We ran r²SCAN+rVV10 on β-Si$_3$N$_4$(10-10) with 4.5 HF/nm² adsorbed on the bare surface (cell area 1.32 nm²) (remark: a rebuilt layer, which a real surface needn't reach; from a provisional projection) and found that its mean ICOHP of the intact back bonds to N before the modification (surface Si bonded to 1 F of the added atoms) is -9.27 eV and its mean ICOHP of the intact back bonds to N after the modification (surface Si bonded to 1 F of the added atoms) is -8.35 eV.
We ran r²SCAN+rVV10 on OH/H$_2$O-terminated GaN(0001) (3:1, one ligand on every top Ga) after OH-to-F exchange at 5.7 sites/nm² (cell area 1.05 nm²) (remark: from a provisional projection; the polar slab has an unscreened field; the starting surface has a lower form) and found that its mean ICOHP of the intact back bonds to N before the modification (surface Ga bonded to 1 F of the added atoms) is -5.68 eV and its mean ICOHP of the intact back bonds to N after the modification (surface Ga bonded to 1 F of the added atoms) is -5.68 eV.
When AlN(10-10), with one OH on each top Al and one H on each top N, after adsorbing 1.1 HF per nm² (cell area 0.93 nm²) is calculated with r²SCAN+rVV10 (remark: a rebuilt layer, which a real surface needn't reach; from a provisional projection; the starting surface has a lower form), the mean ICOHP of the intact back bonds to N before the modification (surface Al bonded to 1 F of the added atoms) is -5.43 eV and the mean ICOHP of the intact back bonds to N after the modification (surface Al bonded to 1 F of the added atoms) is -5.69 eV.
We ran r²SCAN+rVV10 on O-covered TiN(100) at a coverage of 16.8 O atoms/nm², starting from the clean surface (cell area 0.71 nm²) (remark: a rebuilt layer, which a real surface needn't reach; from a provisional projection; the slab may be too thin) and found that its mean ICOHP of the intact back bonds to N before the modification (lifted surface Ti bonded to 4 O of the added atoms) is -3.40 eV and its mean ICOHP of the intact back bonds to N after the modification (lifted surface Ti bonded to 4 O of the added atoms) is -5.36 eV.